Computed values

Compound; Symmetry; System; Method; Remark; Result; experimental value
marcasite FeTe2(001) surface; -; 9.7 Å slab; LDA; doubtful; DOS within ~0.2 eV of EF 1.003 states/eV per atom; -
As3Ga4P(010) surface; Cm; 10.1 Å slab; MS2; -; ionisation energy 5.23 eV; -
AlAs6Ga4In; P3m1; neutral arsenic self-interstitial (As_{i}), supercell of 36 atoms; PBEsol; -; maximum atomic displacement in the host lattice 1.457 Å; -
CuMg2O4Zn; Pmmm; -; PBE+U; doubtful: it includes the strain energy of another functional's geometry; mixing energy relative to Mg3ZnO4 and Cu3ZnO4 in the Pmmm structure -0.753 meV atom⁻¹; -
chalcopyrite CuInSe2; I-42d; -; PBE; -; "cell length a 5.863 Å; c 11.80 Å; theoretical density 5.507 g cm⁻³; mean distance to the closest neighbouring atom 2.496 Å; smallest interatomic separation 2.443 Å"; a = 5.79, c = 11.62 Å (chalcopyrite), density 5.77 g/cm³ (chalcopyrite)
GaO4Ta; Cmc21; -; SevenNet-0 (machine-learned potential); -; bulk modulus K 113 GPa; -
Al3In2N6Sc; Cm; -; SCAN; -; reciprocal of the direction-averaged inverse hole effective mass 1.181 m0; -
Cs2KRbS6; Cm; -; PBEsol; -; "average distance d_avg from Rb to the 9 nearest atoms 3.457 Å; average distance d_avg from K to the 9 nearest atoms 3.441 Å"; -
Ge(001) surface; -; H-capped slab of thickness 8.6 Å; HSE06; -; calculated Eg (direct) 1.821 eV; -
C6Si5Sn; P3m1; neutral silicon antisite on the carbon site (SiC) (site 5 of 6), 36-site supercell, all Δμ = 0 relative to the elemental phases; PBEsol; doubtful: it includes the strain energy of another functional's geometry; formation energy E_f 2.04 eV; -
AuI3Rb(100) surface; C2/m; 11.7 Å slab; HSE06@PBE; -; CBM depth below vacuum 4.35 eV; -
C4Si3Ta(11-20) surface; P3m1; 7.8 Å slab; PBE; -; DOS within ~0.2 eV of EF 0.166 states/eV per atom; -